Calculated properties

According to r2SCAN, Ga-site Ru in zinc-blende gallium arsenide in F-43m (overall spin moment 0 μB when the defect charge is +1, 1 μB when it is 0) (remark: this method missed its lab check) has a (1+/0) charge transition level above the VBM of 0.50 eV and a (1+/0) charge transition level below the CBM of 0.46 eV.
According to DD-RSH-CAM, P on O's site in Si2ON2 in Cmc21 (remark: a charge may not be stable; the host's gap may be too wide; this method missed its lab check) has a (2+/1+) charge transition level above the VBM of 1.64 eV and a (2+/1+) charge transition level below the CBM of 6.47 eV.
At the dielectric-dependent range-separated hybrid r²SCAN level, Se on Ge's site in free-standing monolayer GeSe (puckered) (remark: a charge is only barely stable; such values missed their lab check) shows a (2+/1+) charge transition level above the VBM of 0.01 eV, a (2+/1+) charge transition level below the CBM of 2.65 eV and a (+2/+1) charge transition level relative to the vacuum level of -5.51 eV.
At the r²SCAN with HSE06 band edges + a polaron self-interaction correction level, Zr on Ge's site in alpha-quartz GeO2 in P3121 (remark: less sure for a partly filled d or f shell; the host's gap may be too narrow) shows a (1+/0) charge transition level above the VBM of 1.10 eV and a (1+/0) charge transition level below the CBM of 4.38 eV.
At the r²SCAN with HSE06 band edges level, interstitial B in cubic Y2O3 in Ia-3 (remark: a lower state may be missing; the host's gap may be too narrow) shows a (1+/0) charge transition level above the VBM of 4.51 eV, a (1+/0) charge transition level below the CBM of 1.14 eV, a (0/1-) charge transition level above the VBM of 4.92 eV and a (0/1-) charge transition level below the CBM of 0.73 eV.
At the HSE06 level, N_O in amorphous In-Ga-Zn-O (In:Ga:Zn = 1:1:2) (at the oxygen site bound to zinc at 1.92 and 1.95 Å and to indium at 2.11 Å before defect formation) (remark: a learned potential made the glass; not checked against measurements, and a related check on crystals missed; one site in one model; includes a lasting rearrangement of the glass) shows a (1+/1-) charge transition level above the VBM of 2.01 eV.
According to r²SCAN with HSE06 band edges, Pt on Cu's site in Cu2O in Pn-3m (remark: spin-orbit coupling matters here, and is left out; less sure for a partly filled d or f shell) has a (0/1-) charge transition level above the VBM of 1.40 eV and a (0/1-) charge transition level below the CBM of 0.63 eV.
According to dielectric-dependent range-separated hybrid r²SCAN, single O adatom on a freestanding 1T-SnS2 monolayer (remark: the same atoms are lower as another defect; such values missed their lab check) has a (2+/0) charge transition level above the VBM of 0.87 eV, a (2+/0) charge transition level below the CBM of 2.72 eV and a (+2/0) charge transition level relative to the vacuum level of -7.16 eV.
According to DD-r²SCAN, a C-vacancy complex in diamond cubic silicon in Fd-3m (ground-state structure at each charge state q) (remark: the spin is unsure) has a (0/1-) charge transition level above the VBM of 0.60 eV, a ∂(ε(0/-1) − E_VBM)/∂P of -18 meV/GPa and a pressure coefficient of the (0/-1) transition level relative to the conduction band, as depth below the CBM of 1 meV/GPa.
According to DD-r²SCAN, a complex of an interstitial H atom and a vacancy on the Ga sublattice in hexagonal gallium nitride (ground-state structure at each charge state q) (remark: the spin is unsure; not checked against measurements) has a (0/1-) charge transition level above the VBM of 1.60 eV, a ∂(ε(0/-1) − E_VBM)/∂P of -5 meV/GPa and a pressure coefficient of the (0/-1) transition level relative to the conduction band, as depth below the CBM of 43 meV/GPa.
According to r²SCAN+rVV10, the Mo adatom on freestanding monolayer 2H-MoS2 under 2% biaxial tensile strain (remark: the same atoms are lower as another defect; such values missed their lab check) has a (1+/0) charge transition level above the VBM of 0.82 eV, a (1+/0) charge transition level below the CBM of 0.47 eV, a (+1/0) charge transition level relative to the vacuum level of -5.19 eV, a (0/1-) charge transition level above the VBM of 1.31 eV, a (0/1-) charge transition level below the CBM of -0.02 eV and a (0/-1) charge transition level relative to the vacuum level of -4.70 eV.
At the HSE06 + a hydrogenic model with r²SCAN's band mass level, interstitial Li in α-GeTe in R3m (remark: a lower state may be missing; spin-orbit coupling matters here, and is left out; this method missed its lab check) shows a (1+/0) charge transition level above the VBM of 0.73 eV and a (1+/0) charge transition level below the CBM of 0.00 eV.